First-principles data

Calculations on a configurationally random alloy of Mo0.5Ir0.5O2 in P42/mnm with r²SCAN+U yield a heat of formation of -1.54 eV atom⁻¹.